Computed values

W (Im-3m), ordered alloy with V on 1 of 16 W sites, neutral W15V cell of symmetry Pm-3m, in tension along [100], other stresses relaxed / DFT-PBEsol (remark: not checked against measurements; earlier instabilities weren't tested; too small to tell from the k-mesh's error) / relative change in theoretical tensile strength σth vs. the pure host: 1.8 %